DFT (PBE) run on TaGeSi in No. 26, in the unit cell of MoGeSi finished: density of states within about 0.4 eV of the Fermi level = 0.434 states/eV per atom
DFT (r2SCAN) run on NbTaN2 in P-6m2, P-6m2 order with 25% unlike pairs finished: density of states within about 0.4 eV of the Fermi level = 0.080 states/eV per atom
DFT (PBE) run on ZnNi2O4 in Imma, -1.5% uniaxial strain along [100] finished: density of states within about 0.4 eV of the Fermi level = 0.517 states/eV per atom, spin polarisation near the Fermi level = 9.42 %, largest spin moment on one atom = 1.098 μB, energy relative to the unstrained cell = 0.675 meV/atom, uniaxial stress, positive in tension = -2.216 GPa
DFT (PBE) run on NbSiC2 in No. 156 finished: density of states within about 0.4 eV of the Fermi level = 0.360 states/eV per atom
DFT (PBEsol) run on HfZr2N3 in No. 187 finished: density of states within about 0.4 eV of the Fermi level = 0.253 states/eV per atom
DFT (PBEsol) run on IrMn in No. 123, (001) in-plane biaxial strain of -1.2% finished: density of states within about 0.4 eV of the Fermi level = 0.991 states/eV per atom, largest spin moment on one atom = 1.937 μB, energy relative to the unstrained cell = 5.368 meV/atom, mean in-plane stress, positive in tension = -5.340 GPa
PBE+D3(BJ) run on Sn5CdO6 in No. 25 (remark: doubtful) finished: density of states within about 0.4 eV of the Fermi level = 0.128 states/eV per atom
DFT (r2SCAN) run on zinc-blende CrSb in F-43m finished: density of states within about 0.4 eV of the Fermi level = 0.422 states/eV per atom, spin polarisation near the Fermi level = 98.08 %, largest spin moment on one atom = 3.509 μB; vs expt.: CrSb (P63/mmc): ordered moment = 2.7 μB (for Cr, 298 K, neutron diffraction)
AM05 run on V6AlSiC4 in No. 187 finished: density of states within about 0.4 eV of the Fermi level = 0.584 states/eV per atom
DFT (PBEsol) run on Nb2Mo2Ge3Si5 in Amm2 finished: density of states within about 0.4 eV of the Fermi level = 0.301 states/eV per atom
DFT (PBEsol) run on Ga6PAs3Sb2 in P3m1 finished: density of states within about 0.4 eV of the Fermi level = 0.434 states/eV per atom
DFT (PBEsol) run on NiO, sheet, on the lattice of CuO finished: density of states within about 0.4 eV of the Fermi level = 0.901 states/eV per atom, spin polarisation near the Fermi level = -47.81 %, largest spin moment on one atom = 0.913 μB
DFT (PBE) run on NbTi3O8 in No. 12 (remark: doubtful: the average over energy may be far from the value at the Fermi level itself, and can even change the other way) finished: density of states within about 0.4 eV of the Fermi level = 0.356 states/eV per atom
PBE+D3(BJ) run on BaSrO20 in No. 89, +2% [110] uniaxial strain, lateral dimensions fixed finished: density of states within about 0.4 eV of the Fermi level = 0.611 states/eV per atom, energy relative to the unstrained cell = 0.369 meV/atom, uniaxial stress, positive in tension = 0.974 GPa
SCAN run on MnFe2Pt2Ni7 in No. 47 finished: density of states within about 0.4 eV of the Fermi level = 0.533 states/eV per atom, spin polarisation near the Fermi level = -38.92 %, largest spin moment on one atom = 3.847 μB
DFT (PBE) run on W3Mo5N8 in No. 156 finished: density of states within about 0.4 eV of the Fermi level = 0.387 states/eV per atom
DFT (PBE) run on Mg5AgAuZn5 in No. 6, (010) in-plane biaxial strain of -1% (remark: doubtful: the average over energy may be far from the value at the Fermi level itself, and can even change the other way) finished: density of states within about 0.4 eV of the Fermi level = 0.334 states/eV per atom
LAK run on Ta12Pt2AgAl in No. 10, in the unit cell of Mo12Pt2AgAl finished: density of states within about 0.4 eV of the Fermi level = 0.768 states/eV per atom
DFT (r2SCAN) run on zirconium diphosphide (ZrP2) in No. 62 finished: density of states within about 0.4 eV of the Fermi level = 0.146 states/eV per atom
DFT (PBE) run on RuCo2PdSi8 in Pmmm finished: density of states within about 0.4 eV of the Fermi level = 0.323 states/eV per atom
DFT-LDA run on ZrTi4Nb3N8 in No. 160, uniaxially strained by +2% along [0001] finished: density of states within about 0.4 eV of the Fermi level = 0.399 states/eV per atom, energy relative to the unstrained cell = 4.479 meV/atom, uniaxial stress, positive in tension = 7.048 GPa
PBE+D3(BJ) run on NbSeTe in No. 187, P-6m2 ordered phase, 35% dissimilar pairs (remark: doubtful) finished: density of states within about 0.4 eV of the Fermi level = 0.806 states/eV per atom
DFT (PBE) run on TaSiC2 in No. 156, (10-10) plane strained biaxially by +1%, remaining dimensions unchanged finished: density of states within about 0.4 eV of the Fermi level = 0.328 states/eV per atom, energy relative to the unstrained cell = 3.236 meV/atom, mean in-plane stress, positive in tension = 4.733 GPa
optB88-vdW run on RhCu3Al8 in No. 5, (001) plane strained biaxially by +2.4%, remaining dimensions unchanged finished: density of states within about 0.4 eV of the Fermi level = 0.373 states/eV per atom
DFT-LDA run on NbV3O8 in No. 12 finished: density of states within about 0.4 eV of the Fermi level = 0.583 states/eV per atom, spin polarisation near the Fermi level = 66.21 %, largest spin moment on one atom = 0.981 μB
GFN1-xTB (tight binding) run on W2TiMoSe8 in Pmm2, at 0.5 GPa finished: density of states within about 0.4 eV of the Fermi level = 0.405 states/eV per atom
DFT-LDA run on Pb7Ge3Sn4 in R3m, at 1.5 GPa finished: density of states within about 0.4 eV of the Fermi level = 0.150 states/eV per atom
DFT-LDA run on GeGa4Te7 in P-3m1, -3% uniaxial strain along [1-100], other dimensions held (remark: doubtful) finished: density of states within about 0.4 eV of the Fermi level = 0.461 states/eV per atom
DFT (r2SCAN) run on SrLa2Sn3O9 in No. 164, 10 GPa finished: density of states within about 0.4 eV of the Fermi level = 0.462 states/eV per atom
DFT (r2SCAN) run on HfNbVMoO8 in Pmmm finished: density of states within about 0.4 eV of the Fermi level = 0.326 states/eV per atom, spin polarisation near the Fermi level = 87.96 %, largest spin moment on one atom = 1.327 μB
DFT-LDA run on MgTi2O4 in Fd-3m finished: density of states within about 0.4 eV of the Fermi level = 0.590 states/eV per atom, largest spin moment on one atom = 0.000 μB
DFT (PBE) run on CaFeO2 in Cmmm (remark: not the ground state; doubtful) finished: density of states within about 0.4 eV of the Fermi level = 0.788 states/eV per atom